According to r2SCAN with HSE06 band edges, the point defect Al(Li) in LiAlSi2O6 (space group C2/c) (at the chemical potential limit most favorable to the defect) has a formation energy (EF = Eg/2) of 1.40 eV. At the r2SCAN+U level, the LiCaUF8(112) surface (space group I-4) (top layer F, then F and F) shows an averaged surface energy E_surf of 0.32 J/m2, an energy of filled surface states above the top of the valence band of 0.57 eV and a directionally averaged mean tensile surface stress f of 0.4 N/m. At the PBE0 level, S on O's site next to Sn on Ga's site in beta-Ga2O3 (space group C2/m) (remark: S_O–Sn_Ga(+5) may not be converged; S_O(+4) may not be converged; the host may rearrange around S_O(+4)) shows a binding energy of the complex (S(O)^4+ + Sn(Ga)^+ -> (S(O)-Sn(Ga))^5+, positive means attraction) of -1.81 eV. At the r2SCAN+rVV10 with HSE06 band edges level, Ba on Au's site in K2Au2SnS4 (space group P-1) (site 2i at 0.47 0.28 0.18, in the growth that favours it most) shows an E_f(q = +1, EF = E_VBM) of 0.65 eV and an E_f(q = -1, EF = E_VBM) of 4.68 eV. According to r2SCAN with HSE06 band edges, S on N's site in CdGaON (space group Pca21) has a (+/0) defect level above the top of the valence band of 1.63 eV and a (+/0) defect level below the bottom of the conduction band of 0.02 eV. According to HSE06 hybrid DFT, Sc on Si's site next to Si on C's site in 4H-SiC (space group P63mc) (remark: Sc_Si–Si_C(+4) may not be converged) has a binding energy of the complex (EF at the VBM, positive means attraction) of 3.30 eV. At the r2SCAN with HSE06 band edges level, Si on Al's site in Al2SiO5 (space group Pnnm) (site 4g at 0.13 0.36 0, in the growth that favours it most) (remark: further charges may be stable) shows an E_f(q = +1, EF = E_VBM) of -3.31 eV and an E_f(q = -1, EF = E_VBM) of 9.33 eV. At the HSE06 hybrid DFT level, the (Ca(Zr)–Ga(Zr)) defect complex in baddeleyite (ZrO2) (remark: the host may rearrange around Ca_Zr–Ga_Zr(0); the host may rearrange around Ca_Zr(0)) shows a binding energy of the complex (neutral pair from neutral constituents, positive means attraction) of 1.04 eV. At the r2SCAN with HSE06 band edges level, interstitial H in Zn4V2O9 (space group P21) shows a FWHM at 300 K of the luminescence from hole capture by a centre of charge 0 of 0.60 eV. According to HSE06 hybrid DFT, the (S(As)–S(As)) defect complex in zinc-blende GaAs (space group F-43m) (remark: the host may rearrange around S_As–S_As(0)) has a metastable (+/0) defect level above the top of the valence band of 0.69 eV and a metastable (+/0) defect level below the bottom of the conduction band of 0.66 eV. At the r2SCAN meta-GGA level, a self-trapped electron in La3Mo4O16F (space group P-1) shows a self-trapping energy of 1.06 eV, a level position below the CBM of 2.41 eV and a lattice distortion energy of 1.35 eV. According to r2SCAN with HSE06 band edges, the point defect v(O) in thortveitite-type Zn2P2O7 (crystallographic position 8j, x/a = 0.22, y/b = 0.15, z/c = 0.22) (remark: further charges may be stable) has a (2+/0) defect level above the top of the valence band of 2.97 eV and a (2+/0) defect level below the bottom of the conduction band of 2.97 eV.